compound; space group; case; theory; remark; result
gaseous Ni(PF3)2; -; name: bis(trifluorophosphine)nickel; ωB97M-V without VV10//ωB97X-D3(BJ); not checked against measurements; mean static electronic polarisability 11.7 Å^3
bare Co(0001); -; "MoCl5 adsorbed on a full inhibitor layer of bis(dimethylamino)dimethylsilane (bound by SiMe2(NMe2)2 → SiC6H17N2* + ½ H2; 0.7 per nm²), 1.47 nm² cell"; transition-state theory on r2SCAN+rVV10; "not checked against measurements; the inhibitors move aside, over an unknown barrier; with estimated vibrations"; "Arrhenius E_a for molecular desorption at 400 °C 4.68 eV; base-10 logarithm of the Arrhenius A factor for non-dissociative desorption in s⁻¹ at 400 °C 17.9; 250 °C rate constant for desorption as the intact molecule, as log10(k/s⁻¹) -27.2; 400 °C rate constant for desorption as the intact molecule, as log10(k/s⁻¹) -17.1; 550 °C rate constant for desorption as the intact molecule, as log10(k/s⁻¹) -10.7"
LiNbO3 (lithium metaniobate); #161; isostructural with LiNbO3, stretched biaxially to equal strains in the (10-10) plane, thickness free to change; PBEsol; not checked against measurements; "ideal biaxial tensile strength σ_id (first peak in true stress) 10.0 GPa; engineering strain at the ideal biaxial strength 7.2 %"
α-quartz SiO2(10-10) with 7.6 vicinal silanols per nm²; -; "Cl atom (in Cl3Hf; bonded to Hf; accepting an H bond from O; one of 3 alike) of the adsorbed product of the step O-H* + HfCl4 → O-HfCl3* + HCl, surface coverage 0.76 nm⁻²"; HSE06 ΔSCF on r2SCAN+rVV10 geometries; "not checked against measurements; the product may have lower forms"; E_B(Cl 2p3/2) − E_B(Cl 2p3/2, Cl bonded to Hf in HfCl4 gas) -1.61 eV
rutile TiO2 supercell (8 formula units) with 1 Al and 1 P substituting for Ti atoms; -; most stable configuration found, cell and ions fully relaxed, P1 symmetry, ideal rutile axes (a ≤ b); r2SCAN+rVV10; "not checked against measurements; undoped rutile TiO2 comes out much too soft; includes local shifts around the defects"; "mean Ti polar displacement along the a axis 0.036 angstrom; site-averaged Ti polar displacement δ_b 0.047 angstrom; avg. Ti polar shift ∥ c 0.007 angstrom"
4H-carborundum; -; nitrogen at an interstitial site (N_i), 4H polytype, charge 0, spin 1/2, about Cs symmetry, nucleus: Si with 4 C at 1.85 to 1.89 Å, 4.4 Å from the atom with the most spin, mean of 2 alike; DD-PBE0 on HSE06 geometries; the isotropic part lacks core polarization; "²⁹Si isotropic hf coupling (A_xx + A_yy + A_zz)/3 -13.4 MHz; A_dip(²⁹Si) (A∥ = A_iso + 2A_dip) -1.42 MHz"
amorphous HfO2 with 6.7 OH per nm²; -; "reaction [I]* + Hf(NMe2)4 → NMe2* + [I]Hf(NMe2)3 (Hf(NMe2)4 = tetrakis(dimethylamido)hafnium) at a full inhibitor layer of iodoethane (bound by EtI → C2H5* + I*; 1.7 per nm²), 1.19 nm² cell"; rev-vdW-DF2//r2SCAN+rVV10; "not checked against measurements; crowded by its periodic images; from a constrained structure, not a true saddle; one patch of a glass that a learned potential made; the constraint may raise the top"; activation energy from the adsorbed state 0.40 eV
amorphous In-Ga-Zn oxide (In:Ga:Zn = 1:3:2); -; "Ga atom (bonded to 4 O; 3.74 Å from the defect) at an O vacancy holding one H (charge -1; as H on metal; the missing O was bonded to 1 In, 1 Ga and 2 Zn; nearest metals Zn at 1.4 Å, Ga at 1.6 Å, Zn at 2.3 Å, In at 2.4 Å and Ga at 3.4 Å)"; r2SCAN; "not checked against measurements; a learned potential made the glass; it may ionize in a larger cell; metals trap two of the electrons, and in HSE06 such forms are almost never as stable as charge +1; without the cell's charged background, about 0.2 eV higher per unit of positive charge; with the core hole its sign may differ"; "Ga 1s binding energy shift in the initial-state approximation, relative to the Ga mean in the pristine film 0.22 eV; defect-induced initial-state shift in the Ga 1s binding energy of the same atom -0.14 eV"
NMe3 adsorbed on bare Cu2O(111); -; coverage 0.81 per nm², intact; r2SCAN+rVV10; -; "shortest N(adsorbate)-Cu(surface) bond length 1.95 angstrom; largest Δr(C–N) upon adsorption 0.032 angstrom"
dissociative electron ionisation of an isolated Ru(OAc)3 molecule into Ru(OAc)2⁺, neutral OAc and 2 outgoing electrons; -; -; PBE0-D3(BJ)//ωB97X-D3(BJ); not checked against measurements; E_th (thermochemical, 0 K) 10.91 eV
Mo2BC (molybdenum boron carbide); #63; r2SCAN cell and atomic positions, with b > a > c; LAK + Boltzmann transport with a constant mean free path; "the same calculation in r2SCAN missed its lab check; the lattice has imaginary phonons at 295 K in one or more functionals; so anisotropic that a polycrystal's value can lie far from the mean"; "weak-field ordinary Hall coefficient at 295 K with the magnetic field along the a axis -1.47 ×10⁻¹⁰ m³/C; low-field Hall coefficient R_0 for H ∥ b at T = 295 K -1.75 ×10⁻¹⁰ m³/C; ordinary part of the weak-field Hall coefficient at 295 K for H//c (R_H < 0 if electron-like) -2.53 ×10⁻¹⁰ m³/C; directional mean of the ordinary Hall coefficient for ω_cτ ≪ 1 at 295 K (R_H < 0 for electrons) -1.92 ×10⁻¹⁰ m³/C"
low-density a-InGaZnO4 model with ρ = 5.53 g·cm⁻³; -; "In atom (bonded to 6 O; 3.83 Å from the defect) at interstitial H (charge -1; as a hydroxyl; nearest metals In at 2.5 Å, Ga at 2.6 Å, In at 2.8 Å, In at 2.8 Å and Zn at 2.9 Å)"; LAK on r2SCAN geometries; "such values missed their lab check, which had only other elements; a learned potential made the glass; it may ionize in a larger cell; metals trap two of the electrons, and in HSE06 such forms are almost never as stable as charge +1"; nuclear quadrupole interaction constant C_Q(¹¹⁵In) -180 MHz